{"formula": "Sn2GeSiO8", "sg": "No. 6", "xc": "PBEsol", "Debye temperature from elastic wave velocities [K]": 645.4}